formula, system, theory, remark, result
polar orthorhombic ZrO2 (space group Pca2₁), "(001) film at +3% biaxial strain, uniform polarization reversal with the polar and spacer layers swapping roles", DFT-LDA, the same calculation in r2SCAN+rVV10 missed its lab check; real films switch at far lower fields, "intrinsic switching field from the maximum slope of the energy path, forward 35.9 MV/cm; intrinsic coercive field for backward switching, from the steepest slope of the energy path 32.5 MV/cm"
Ta(CH3O)3N/ε-TaN(10-11) (N-terminated surface), -, r²SCAN+rVV10//rev-vdW-DF2, the same calculation in rev-vdW-DF2 missed its lab check, "formation energy (reference states: Ta(s), CH4(g), H2O(g), NH3(g), H2(g)) -3.49 eV"